When the reaction Si-C + HBr → Si-Br + H-C of one molecule with one Si-C bond in SiBCN (amorphous, 8 at% H, model formula Si28B24N54C8H10) (at one 1.89 Å bond picked for a low transition state and as typical, with the attacked Si bonded to 2 N and 2 C, and the leaving C to 1 B and 3 Si at angles of 81°, 103° and 115° to the bond) is calculated with PBE0-D3(BJ) on r2SCAN+rVV10 geometries (remark: the glass is a bond-switching model; this glass's gap and easiest reactions may be those of defects; the molecule splits at another bond first), the calculated cell bandgap at the Γ point after the reaction is 4.28 eV.
When the reaction Si-O + HCl → Si-Cl + H-O of one molecule with one Si-O bond in fluorosilicate glass (SiOF) with 7% F (modelled as Si36F8O68) (at one 1.59 Å bond picked as typical, with the attacked Si bonded to 1 F and 3 O, and the leaving O to 2 Si at an angle of 153° to the bond) is calculated with PBE0-D3(BJ) on r2SCAN+rVV10 geometries (remark: the glass is a bond-switching model; the attacked bond doesn't fully break), the calculated zone-center band gap of the transition-state supercell is 7.04 eV and the calculated cell bandgap at the Γ point after the reaction is 7.56 eV.
When the reaction Hf-O + HBr → Hf-Br + H-O of one molecule with one Hf-O bond in amorphous HfO2 (at one 2.21 Å bond picked as typical, with the attacked Hf bonded to 6 O, and the leaving O to 4 Hf at angles of 92°, 97° and 121° to the bond) is calculated with PBE0-D3(BJ) on r2SCAN+rVV10 geometries (remark: a learned potential made the glass; the molecule falls apart with no barrier), the calculated cell bandgap at the Γ point after the reaction is 5.90 eV.
We ran r2SCAN+rVV10 on the reaction Si-H + NH3 → Si-NH2 + H2 of one molecule with one Si-H bond in amorphous Si46N32C26H28 (SiCN:H, [H] = 21 at.%) (reaction at Si having 1 Si–H, 2 Si–N and 1 Si–C bonds, cleaving a representative 1.47 Å bond to H that is coordinated to 1 Si) (remark: the glass is a bond-switching model; this glass's gap and easiest reactions may be those of defects) and found that its calculated zone-center band gap of the bare supercell before adding the molecule is 3.06 eV, its calculated band gap Eg of the simulation cell (Γ point, pre-reactive complex) is 3.07 eV and its calculated cell bandgap at the Γ point after the reaction is 3.10 eV.
When the reaction Si-Si + HF → Si-F + H-Si of one molecule with one Si-Si bond in silicon (amorphous, hydrogenated, 10 at.% H, cell formula H12Si108) (one typical bond, r = 2.37 Å, CN = 4 for the attacked Si and 4 for the leaving Si, all neighbors Si, leaving-atom angles to the bond 90°/96°/116°) is calculated with PBE0-D3(BJ) on r2SCAN+rVV10 geometries (remark: a learned potential made the glass; the highest of 2 saddles), the calculated zone-center band gap of the transition-state supercell is 2.27 eV.
When the reaction La-O + HF → La-F + H-O of one molecule with one La-O bond in amorphous-phase La2Si2O7 (at one 2.38 Å bond chosen for a low-lying TS, where the attacked La has 6 O neighbors and the leaving O has 1 Si and 2 La, at 105° and 138° to the bond) is calculated with PBE0-D3(BJ) on r2SCAN+rVV10 geometries (remark: a learned potential made the glass), the calculated zone-center band gap of the bare supercell before adding the molecule is 6.59 eV.
When the reaction Si-O + HCl → Si-Cl + H-O of one molecule with one Si-O bond in organosilicate glass (SiCOH) with CH3/Si = 2/3 (Si27C18O45H54 model) (at a typical Si–O–Si linkage of 145°, breaking bond 1.62 Å, target Si bonded to 4 O, leaving O to 2 Si) is calculated with PBE0-D3(BJ) on r2SCAN+rVV10 geometries (remark: the glass is a bond-switching model), the calculated zone-center band gap of the bare supercell before adding the molecule is 7.88 eV, the calculated band gap Eg of the simulation cell (Γ point, pre-reactive complex) is 7.77 eV, the calculated zone-center band gap of the transition-state supercell is 7.50 eV and the calculated cell bandgap at the Γ point after the reaction is 7.91 eV.
We ran PBE0-D3(BJ) on r2SCAN+rVV10 geometries on the reaction Hf-O + HF → Hf-F + H-O of one molecule with one Hf-O bond in amorphous-phase HfAl2O5 (attack at the Hf of one HfO5 unit, on a typical 2.23 Å bond whose leaving O is linked to 1 Al and 2 Hf at 100° and 140° to it) (remark: a learned potential made the glass; the molecule falls apart with no barrier) and found that its calculated cell bandgap at the Γ point after the reaction is 6.54 eV.